Computed values

Compound  Space group  Case  Method  Remark  Result
added Pt atom in a-Ru46W28N26  -  relaxed from the largest voids, mean over sites  PBEsol on r²SCAN geometries  the same calculation in r2SCAN missed its lab check; a learned potential made the glass; single hops understate the barrier to diffusion  energy barrier of the most facile single hop 1.13 eV
SiO2/Si0.75Ge0.25(001) strained to Si  -  Si atom (bonded to 3 Si at 2.35 to 2.43 Å; 2.0 Å from the defect's centre; 6.6 Å into the Si0.75Ge0.25 from the interface) at a Ge vacancy (charge -1; spin moment 1 μB; 7.7 Å into the Si0.75Ge0.25 from the interface) in a stack  r²SCAN ΔSCF on HSE06 geometries  atoms' shifts narrowly missed their lab check; one small model of the interface; the alloy is an ordered stand-in; the mean of any spin-split line; the frozen core made Si's shifts 12% too large in test molecules  Si 2p BE shift vs. the same atom without the defect -0.63 eV
(Be_Ca)_8 in wurtzite CaO, 16-f.u. cell  -  one quasi-random cell, stress-free, space group P1  r²SCAN+rVV10  not checked against measurements; the wurtzite cell is probably only metastable; the wurtzite cell's phonons weren't tested  ⟨Ca–X⟩ bond length 2.327 angstrom; CN_eff(Ca) 5.2; ⟨Be–X⟩ bond length 1.610 angstrom; CN_eff(Be) 3.5
Sb monomer on monolayer WS2  -  -  transition-state theory on r²SCAN+rVV10  this method missed its lab check on barriers; the search for paths was incomplete; the prefactor is assumed, and may be tenfold off; only a scale, as the barrier is under 3 kT  hop frequency per pathway in the easiest direction at 25 °C 4.2e+12 s⁻¹; hop frequency per pathway in the easiest direction at 100 °C 5.7e+12 s⁻¹; hop frequency per pathway in the easiest direction at 250 °C 8.7e+12 s⁻¹; hop frequency per pathway in the easiest direction at 400 °C 1.2e+13 s⁻¹
dissociation of adsorbed H2O into OH* and H* on Ir(111) bearing 1.9 hexafluoroacetylacetonate per nm²  -  1.61 nm² cell, hfac: hexafluoroacetylacetonate  r²SCAN+rVV10//rev-vdW-DF2  not checked against measurements; the layer rearranges into a higher form than its reference, and a lower one may exist  ΔE of reaction with adsorbates at infinite separation 0.57 eV
gallium monoarsenide  -  point defect Pd_i, in the lowest form on its migration path  r2SCAN meta-GGA  a rival form or path lies close; this method missed its lab check  relaxation volume ΔV_rel of the 0 charge state 15.3 Å3
amorphous In-Ga-O with In:Ga = 3:1  -  In atom (bonded to 6 O; 3.94 Å from the defect) at an O vacancy holding one H (charge +1; as H on metal; the missing O was bonded to 2 In and 2 Ga; nearest metals Ga at 1.9 Å, In at 2.3 Å, Ga at 2.4 Å, In at 2.5 Å and Ga at 3.4 Å)  r2SCAN meta-GGA  not checked against measurements; a learned potential made the glass; the structure isn't a minimum in HSE06; includes a lasting rearrangement of the glass; without the cell's charged background, about 0.2 eV higher per unit of positive charge; with the core hole its sign may differ  initial-state In 1s core-level binding energy shift relative to the In average in the defect-free film 0.17 eV; defect-induced initial-state shift in the In 1s binding energy of the same atom 0.11 eV
P substituting for Mo at the metastable form of the coincidence interface of tetragonal MoSi2(110) with O-terminated α-quartz SiO2(0001)  -  one solute atom per 1.59 nm², matched at 9:7 surface cells, rotated by 19°, SiO2 strained by 4.4% and 4%  r2SCAN meta-GGA  not checked against measurements; an idealized interface, with no sites tried inside the SiO2; the partner has distorted; the clean interface may be only metastable; the host has moments that may be an artifact  solute segregation energy to the energetically preferred site from a substitutional site in bulk MoSi2 (negative if bound) -7.07 eV
cobalt metal  Fm-3m, No. 225  C-N pair (interstitial C and interstitial N), 108-site supercell, 3.70 Å apart, sharing 1 host neighbour, C beside 6 Co, N beside 6 Co  r2SCAN meta-GGA  -  V_rel(pair) − ΣV_rel(isolated defects) 0.6 Å3; max. displacement of a matrix atom 0.17 angstrom; Bader charge on C -0.97 e; shortest C-Co interatomic distance 1.82 angstrom; Bader charge on N -1.22 e; shortest N-Co interatomic distance 1.84 angstrom
H-covered Si(111)  -  reaction Ga(CH3)3(g) + H* → Ga(CH3)2* + CH4(g) (exchange with a surface group; the two bonds swap partners) at a surface Si atom, 1.15 nm² cell  transition-state theory on ωB97M-V//r²SCAN+rVV10 with a CCSD(T) cluster correction  not checked against measurements  log10[k(800 °C)/s⁻¹], starting from the adsorbed state 5.2; log10[k(1000 °C)/s⁻¹], starting from the adsorbed state 6.2
glassy In2O3  -  H atom (of a hydroxyl; nearest O at 0.978 and 1.97 Å; its O has In at 2.15 Å (which has 6 O), In at 2.20 Å (6 O), In at 2.29 Å (6 O)) at interstitial H (charge -1; as a hydroxyl; nearest metals In at 2.6 Å, In at 2.7 Å, In at 2.7 Å, In at 2.7 Å and In at 2.9 Å)  LAK on r²SCAN geometries  such values missed their lab check, which had only other elements; a learned potential made the glass; it may ionize in a larger cell; metals trap two of the electrons, and in HSE06 such forms are almost never as stable as charge +1  ²H C_Q 0.251 MHz; quadrupole asymmetry parameter η 0.08
monoclinic HfO2  P21/c  In on Hf's site next to interstitial Cu, charge -1, spin 1/2, about C1 symmetry  DD-PBE0 on HSE06 geometries  this charge is never the stable one  total spin-up minus spin-down population of the Cu atoms 0.26 electrons; total spin-up minus spin-down population of the Hf atoms 0.37 electrons; total spin-up minus spin-down population of the In atoms 0.00 electrons; total spin-up minus spin-down population of the O atoms 0.37 electrons
boron nitride  F-43m, No. 216  point defect Mn_B, charge 0, spin 2, about D2d symmetry, nucleus: N with 4 B at 1.56 to 1.58 Å, 3.01 Å from the atom with the most spin, mean of 12 alike  r²SCAN on HSE06 geometries  the ground state is unsure  C_Q(¹⁴N) 0.27 MHz; atomic spin population (Voronoi partitioning) 0.004 electrons
*CHCCHCCHO → *CHCCHCCH + *O over Rh(100)  -  -  optB88-vdW//rev-vdW-DF2  not checked against measurements  ΔE of reaction with adsorbates at infinite separation 0.25 eV
(2×1)-reconstructed Ge(100) with one Cl on every dimer atom after Cl→F exchange of 6.3 per nm²  -  removal of one surface atom as GeF(g), 1.28 nm² cell  r²SCAN+rVV10  not checked against measurements; an upper bound  removal energy at the easiest site found, with any ligands taken from the surface 4.34 eV
RhAl  Pm-3m  Ta migration by the vacancy mechanism, on Rh's site, paired with a vacancy of Rh  optB86b-vdW on r²SCAN geometries  -  local magnetic moment on Ta in the most stable configuration 0 Bohr magnetons
interstitial H near the interface of pseudomorphic Ge on Si(001)  -  6.8 Å into the Si from interface 1, bonded to 2 Si at charge +1, bonded to 1 Si at charge -1  HISS  one site in one model; shallow levels aren't counted  energetically favored charge state with E_F at the VBM of germanium 1 e; stable charge q with the Fermi energy at the bottom of the Ge conduction band -1 e
pristine (100) face of ZrN  -  ordered monolayer of the thiol C10H5F17S (R-SH → RS* + ½ H2, R = 1H,1H,2H,2H-perfluorodecyl), 3.18 molecules per nm², 2 per cell  optB88-vdW on rev-vdW-DF2 geometries  this kind of calculation missed its lab check; such changes were mostly too negative; noisy by about 0.05 eV  work function change upon coating 2.12 eV
InAlP2:Sn (P-4m2, 12.5% of Al sites, [Sn] = 1.4×10²¹ cm⁻³)  -  ordered alloy, periodic array of neutral dopants, at the undoped r2SCAN lattice, no spin-orbit coupling  HSE06 on r²SCAN geometries  not checked against measurements  theoretical band gap E_g of the undoped host 2.266 eV
gas-phase oxidative addition Ru(CH3)Cp(CO) + HBr → RuH(CH3)CpBr(CO)  -  -  PW6B95-D3(BJ)//ωB97X-D3(BJ)  the same calculation in ωB97M-V missed its lab check on transition metals' reaction enthalpies; a species has a lower, rearranged form  H(products) − H(reactants) at 298 K -114.7 kJ/mol
ferroelectric Pca2_1 HfO2(001) film sandwiched between W(110) electrodes under short-circuit conditions  -  8 cation planes thick, bcc W strained to fit the film, abrupt single-domain model, polarization counted from cubic fluorite, with 1/2 O added for each outermost cation at its top interface, polarized away from the top interface  PBEsol on r²SCAN+rVV10 geometries  not checked against measurements; includes any change in the interface's reconstruction  energy of the oxidized interface relative to the stoichiometric one (uncorrected, referenced to O2 at 0 K) -3.92 eV per O added
magnesium aluminium oxide spinel  Fd-3m, No. 227  point defect Sb_Mg  DD-RSH-CAM  -  free-to-bound emission linewidth at room temperature (electron capture in charge state +2) 0.86 eV
amorphous oxide with a metal composition of In:Ga:Zn = 2:3:1  -  In atom (neighbours O at 2.07, 2.12, 2.15, 2.16 and 2.44 Å; H at 2.07 Å; nearest metal Zn at 3.00 Å; 2.07 Å from the defect) at an O vacancy with one H 2.3 Å away (charge 0; as H on metal; the missing O was bonded to 2 In and 1 Ga; the metals nearest to the vacant site are Ga at 1.7 Å, In at 1.8 Å, In at 2.5 Å, Ga at 2.9 Å and Zn at 3.1 Å)  LAK on r²SCAN geometries  not checked against measurements; a learned potential made the glass; the isotropic part lacks core polarization; this form is never the stable one in HSE06  a_iso(¹¹⁵In) 281 MHz; principal ¹¹⁵In hyperfine coupling constant of least magnitude 255 MHz; principal hyperfine parameter A_ii of ¹¹⁵In (second largest in magnitude) 257 MHz; principal hyperfine parameter A_ii of ¹¹⁵In (largest in magnitude) 329 MHz
H-terminated InP(001)-(2×2)  -  reaction Sb2(g) → Sb2* (adsorption of a growth species), one H on each dimer, 1.39 nm² cell  RPBE//r²SCAN+rVV10  not checked against measurements  ΔE_ads, negative for binding -0.37 eV
amorphous oxide with a metal composition of In:Ga:Zn = 2:1:3  -  O atom (bonded to 1 In, 1 Ga and 1 Zn; 2.97 Å from the defect) at an O vacancy holding one H (charge +1; as H on metal; the missing O was bonded to 2 In and 2 Zn; nearest metals Zn at 2.0 Å, In at 2.3 Å, In at 2.3 Å, Zn at 3.0 Å and Zn at 3.1 Å)  HSE06 on r²SCAN geometries  such values missed their lab check; a learned potential made the glass  NQCC C_Q for ¹⁷O 5.42 MHz
atomic N adsorbed on fluorinated bixbyite Y2O3(111), with 9.3 F per nm²  -  coverage 0.52 per nm²  r²SCAN+rVV10  one of several forms of this termination; a bond of the surface opens  adsorption-induced deformation energy of the surface 3.15 eV; interaction energy of the deformed adsorbate and surface -4.73 eV; nonlocal correlation contribution to the adsorption energy (dispersion) -0.10 eV; ΔZPE_ads 0.10 eV; highest harmonic vibrational frequency of the adsorbate 1226 cm⁻¹
amorphous oxide with a metal composition of In:Ga:Zn = 1:2:1  -  mean spectrum of 8 random O atoms, defect-free, quenched sample 8, 1 eV broadening, energy scale calibrated to ZnO's measured peak  LAK with a full core hole on r²SCAN geometries  such values missed their lab check; a learned potential made the glass  X-ray absorption onset E_onset at the O K edge (0.25 Mb criterion) 532.17 eV; E_centroid (O K-edge XAS, 528–548 eV) 538.60 eV; X-ray energy at which the O K-edge absorption has its only peak 534.4 eV
hydrogen interstitial defect in a-Sn-Zn-O, Sn/Zn = 1/1  -  charge 0, as a hydroxyl whose O is bonded to Sn at 2.15 Å, Zn at 2.15 Å, with the next O 2.29 Å from H  r2SCAN meta-GGA  a learned potential made the glass  oxygen–hydrogen bond length 0.969 angstrom; Bader charge on H 0.57 e
hafnium zirconate  Pc, No. 7  (Y_Hf–N_O) defect complex, polar orthorhombic phase, Hf and Zr in alternate (001) planes, charge 0, on the O site with 2 Zr at 2.04 to 2.16 Å and 1 Hf at 2.13 Å, atom: Zr with 6 O at 2.06 to 2.25 Å and 1 N at 2.15 Å, 2.2 Å from the defect  PBEsol ΔSCF on r²SCAN geometries  such values missed their lab check, which had only other elements  change in zirconium 3d binding energy from its perfect-crystal value -0.31 eV
gallium mononitride  -  (Mn_Ga–Ca_Ga) defect complex, net spin 4 μB at charge -1 and 5 μB at charge -2  DD-r²SCAN  the pair isn't bound at some charges; such values missed their lab check  free-to-bound emission linewidth at 0 K (hole capture in charge state -2) 0.44 eV
an O vacancy with added 2 H near the interface of orthorhombic HfO2(100) on amorphous SiO2  -  0.3 Å into the orthorhombic HfO2 from interface 1  HSE06 hybrid DFT  one site in one model  net spin moment, q = +2 0.00 Bohr magnetons
SiH(CH3)3* dissociation to SiH(CH3)2* + CH3* on CH3-precovered Ru(0001) (5.9 CH3 nm⁻²)  -  1.02 nm² cell  r²SCAN+rVV10//rev-vdW-DF2  the same calculation in rev-vdW-DF2 missed its lab check on clean surfaces' barriers; only an estimate, as no saddle converged; the clean surface's value is doubtful  ΔE_TS relative to the clean surface (gas-phase reference for both) -0.02 eV